DFT results

At the MACE-MPA-0 (machine-learned potential) level, triclinic ordered Cd1.5Zn6.5AuSe6Te3 in P1 (close pair) shows an interaction energy of the pair (negative for attraction) of -0.057 eV. At the HSE03+SOC level, monoclinic Ta4SbS7 in C2/m (close pair) (remark: doubtful: it includes the strain energy of another functional's geometry) shows an interaction energy of the pair (negative for attraction) of -0.709 eV. According to HSE06, ZrRu17 in C2/m (close pair) (remark: doubtful: it includes the strain energy of another functional's geometry) has an interaction energy of the pair (negative for attraction) of 0.329 eV. At the AM05 level, monoclinic B24C5As in Cm (middle pair) (remark: doubtful: it includes the strain energy of another functional's geometry) shows an interaction energy of the pair (negative for attraction) of 0.257 eV. At the PBEsol level, monoclinic Pt14BiSi20 in Pm (middle pair) (remark: doubtful: the cells may differ in a second way, such as a distortion that only some of them made, so their differences needn't come from the stated change) shows an interaction energy of the pair (negative for attraction) of -0.086 eV. According to PBEsol, triclinic Pd9PtAl4 in P1 (close pair) (remark: doubtful: the reference from which the result counts may be unsound) has an interaction energy of the pair (negative for attraction) of 0.155 eV. At the PBEsol level, triclinic AlCo7Si8 in P1 (far pair) shows an interaction energy of the pair (negative for attraction) of 0.372 eV. At the PET-MAD-S 1.6 (machine-learned potential) level, Pt6Te7I in R3m (far pair) shows an interaction energy of the pair (negative for attraction) of 0.069 eV. According to HSE06, triclinic Rh15Ir2Pt19 in P-1 (far pair) (remark: doubtful: it includes the strain energy of another functional's geometry) has an interaction energy of the pair (negative for attraction) of 0.015 eV. According to r2SCAN+D3(BJ), As14In2Te19 in P1 (close pair) (remark: doubtful: it includes the strain energy of another functional's geometry) has an interaction energy of the pair (negative for attraction) of -0.083 eV. At the vdW-DF2 level, In9Ga3SbSe11 in P3 (far pair) (remark: doubtful: it includes the strain energy of another functional's geometry) shows an interaction energy of the pair (negative for attraction) of -0.184 eV. According to HSE06, orthorhombic Zr7TaHg8 in Fmmm (close pair) (remark: doubtful: it includes the strain energy of another functional's geometry) has an interaction energy of the pair (negative for attraction) of -0.042 eV. At the r2SCAN+SOC level, monoclinic ordered Zr1.75Ti0.25Co in C2/m (close pair) (remark: doubtful: it includes the strain energy of another functional's geometry) shows an interaction energy of the pair (negative for attraction) of -0.061 eV. At the SevenNet-l3i5 (machine-learned potential) level, orthorhombic Mg2Cr2Fe4B7C in Fmmm (close pair) shows an interaction energy of the pair (negative for attraction) of 0.344 eV. At the MS0 level, Fr5RbH2Cl4 in Cm (close pair) (remark: doubtful: it includes the strain energy of another functional's geometry) shows an interaction energy of the pair (negative for attraction) of -0.018 eV. According to BEEF-vdW, monoclinic AlSn5Ge8Te14 in Cm (far pair) (remark: doubtful: it includes the strain energy of another functional's geometry) has an interaction energy of the pair (negative for attraction) of -0.104 eV.